compound & space group & system & method & remark & substitutional energy [eV] \\
\hline
ordered Si$_{0.5}$Ge$_{0.5}$ & P3m1, no. 156 & substitutional carbon impurity at the germanium site (site 3 of 6), 1 in 18 & DFT-PBEsol & doubtful: it includes the strain energy of another functional's geometry & 1.22 \\